According to vdW-DF-C09, the Al1 Ir1 Li1 Nb1(110) surface (space group F4̄3m) (slab thickness = 8.6 Å) (remark: doubtful: it includes the strain energy of another functional's geometry) has an E_surf of 2.60 J/m2.
According to MS-B86bl, a neutral Zn vacancy (site 2 of 3) in Cd1 O6 Zn5 (space group C222) (simulation box of 24 atoms) has a net spin magnetization integrated over the cell of 2 μ_B and a maximum atom-resolved spin moment of 0.373 μ_B.